First-principles data

scalar-relativistic MP2 run on an isolated pair of neutral C and Os atoms, lowest electronic state found, relative to the separate atoms (remark: not checked against measurements; lacks spin-orbit coupling, which matters here) finished: pair potential V(r) at r = 1.4 Å = -4.666 eV, pair potential V(r) at r = 1.5 Å = -6.550 eV
scalar-relativistic CCSD(T) run on pair of neutral Ru and Pb atoms in vacuum, lowest electronic state found, relative to the separate atoms (remark: not checked against measurements) finished: pair potential V(r) at r = 0.5 Å = 4074.9 eV, pair potential V(r) at r = 0.6 Å = 2262.6 eV, pair potential V(r) at r = 0.7 Å = 1311.2 eV, pair potential V(r) at r = 0.8 Å = 774.6 eV, pair potential V(r) at r = 0.9 Å = 473.7 eV, pair potential V(r) at r = 1 Å = 300.7 eV
scalar-relativistic Hartree-Fock run on free pair of neutral potassium atoms, lowest electronic state found, relative to the separate atoms (remark: not checked against measurements) finished: pair potential V(r) at r = 3 Å = 0.670 eV, pair potential V(r) at r = 3.25 Å = 0.411 eV
scalar-relativistic r²SCAN run on pair of neutral Se and Sn atoms in vacuum, lowest electronic state found, relative to the separate atoms (remark: not checked against measurements) finished: pair potential V(r) at r = 1.3 Å = 50.41 eV, pair potential V(r) at r = 1.4 Å = 32.06 eV, pair potential V(r) at r = 1.5 Å = 19.60 eV, pair potential V(r) at r = 1.6 Å = 11.05 eV, pair potential V(r) at r = 1.8 Å = 1.258 eV, pair potential V(r) at r = 2 Å = -3.001 eV
scalar-relativistic ωB97M-V run on an isolated pair of neutral Nb and Tl atoms, lowest electronic state found, relative to the separate atoms (remark: not checked against measurements; lacks spin-orbit coupling, which matters here) finished: pair potential V(r) at r = 1.8 Å = 11.11 eV, pair potential V(r) at r = 2 Å = 4.437 eV, pair potential V(r) at r = 2.2 Å = 0.994 eV, pair potential V(r) at r = 2.4 Å = -0.557 eV, pair potential V(r) at r = 2.6 Å = -1.136 eV
scalar-relativistic ωB97M-V run on pair of neutral Nb and Tc atoms in vacuum, lowest electronic state found, relative to the separate atoms (remark: not checked against measurements) finished: pair potential V(r) at r = 0.3 Å = 10522.1 eV, pair potential V(r) at r = 0.35 Å = 7153.6 eV, pair potential V(r) at r = 0.4 Å = 5077.6 eV, pair potential V(r) at r = 0.45 Å = 3558.3 eV, pair potential V(r) at r = 0.5 Å = 2560.3 eV, pair potential V(r) at r = 0.6 Å = 1439.3 eV
scalar-relativistic Hartree-Fock run on pair of neutral Mo and Sn atoms in vacuum, lowest electronic state found, relative to the separate atoms (remark: not checked against measurements) finished: pair potential V(r) at r = 2.4 Å = 0.702 eV
scalar-relativistic ωB97M-V run on an isolated pair of neutral P and Ba atoms, lowest electronic state found, relative to the separate atoms (remark: not checked against measurements) finished: pair potential V(r) at r = 0.6 Å = 882.2 eV, pair potential V(r) at r = 0.7 Å = 533.6 eV, pair potential V(r) at r = 0.8 Å = 341.1 eV, pair potential V(r) at r = 0.9 Å = 231.6 eV, pair potential V(r) at r = 1 Å = 161.5 eV, pair potential V(r) at r = 1.1 Å = 111.6 eV
scalar-relativistic CCSD(T) run on an isolated pair of neutral F and Os atoms, lowest electronic state found, relative to the separate atoms (remark: not checked against measurements; lacks spin-orbit coupling, which matters here) finished: pair potential V(r) at r = 0.8 Å = 168.4 eV, pair potential V(r) at r = 0.9 Å = 98.14 eV, pair potential V(r) at r = 1 Å = 57.58 eV, pair potential V(r) at r = 1.1 Å = 32.83 eV, pair potential V(r) at r = 1.2 Å = 17.50 eV, pair potential V(r) at r = 1.3 Å = 8.198 eV
scalar-relativistic LDA run on pair of neutral Be and Rh atoms in vacuum, lowest electronic state found, relative to the separate atoms (remark: not checked against measurements) finished: pair potential V(r) at r = 0.4 Å = 727.2 eV, pair potential V(r) at r = 0.45 Å = 521.3 eV, pair potential V(r) at r = 0.5 Å = 382.8 eV, pair potential V(r) at r = 0.6 Å = 217.8 eV, pair potential V(r) at r = 0.7 Å = 127.9 eV, pair potential V(r) at r = 0.8 Å = 74.81 eV
scalar-relativistic CCSD(T) run on pair of neutral Be and Pt atoms in vacuum, lowest electronic state found, relative to the separate atoms (remark: not checked against measurements) finished: pair potential V(r) at r = 0.45 Å = 682.0 eV, pair potential V(r) at r = 0.5 Å = 497.8 eV, pair potential V(r) at r = 0.6 Å = 280.5 eV
scalar-relativistic ωB97M-V run on pair of neutral Kr and Rh atoms in vacuum, lowest electronic state found, relative to the separate atoms (remark: not checked against measurements) finished: pair potential V(r) at r = 2.2 Å = 0.193 eV, pair potential V(r) at r = 2.4 Å = -0.226 eV, pair potential V(r) at r = 2.6 Å = -0.299 eV, pair potential V(r) at r = 2.8 Å = -0.260 eV, pair potential V(r) at r = 3 Å = -0.198 eV
scalar-relativistic PBE0 run on pair of neutral K and Ni atoms in vacuum, lowest electronic state found, relative to the separate atoms (remark: not checked against measurements) finished: pair potential V(r) at r = 0.5 Å = 1012.1 eV, pair potential V(r) at r = 0.6 Å = 538.9 eV, pair potential V(r) at r = 0.7 Å = 293.3 eV, pair potential V(r) at r = 0.8 Å = 168.8 eV, pair potential V(r) at r = 0.9 Å = 102.2 eV, pair potential V(r) at r = 1 Å = 63.70 eV
scalar-relativistic r²SCAN run on pair of neutral Ca and Ru atoms in vacuum, lowest electronic state found, relative to the separate atoms (remark: not checked against measurements) finished: pair potential V(r) at r = 2 Å = -1.405 eV
scalar-relativistic Hartree-Fock run on pair of neutral F and Cs atoms in vacuum, lowest electronic state found, relative to the separate atoms (remark: not checked against measurements) finished: pair potential V(r) at r = 0.2 Å = 8876.0 eV, pair potential V(r) at r = 0.25 Å = 5470.0 eV, pair potential V(r) at r = 0.3 Å = 3625.5 eV, pair potential V(r) at r = 0.35 Å = 2533.3 eV, pair potential V(r) at r = 0.4 Å = 1809.8 eV, pair potential V(r) at r = 0.45 Å = 1310.3 eV
scalar-relativistic LDA run on pair of neutral Lu and Os atoms in vacuum, lowest electronic state found, relative to the separate atoms (remark: not checked against measurements; lacks spin-orbit coupling, which matters here) finished: pair potential V(r) at r = 1.1 Å = 150.5 eV, pair potential V(r) at r = 1.2 Å = 88.48 eV, pair potential V(r) at r = 1.3 Å = 50.87 eV, pair potential V(r) at r = 1.4 Å = 27.83 eV, pair potential V(r) at r = 1.5 Å = 13.79 eV, pair potential V(r) at r = 1.6 Å = 5.387 eV